When HfTaMo4 (#65) (lattice fixed to that of TiTaMo4) is calculated with r2SCAN+SOC, the mean density of states in a window of roughly ±0.2 eV centred on E_F is 0.486 states/eV per atom.
We ran HSE06 on InScCu2O2Te2 (#99) (under 10 GPa) and found that its mean density of states in a window of roughly ±0.2 eV centred on E_F is 0.177 states/eV per atom.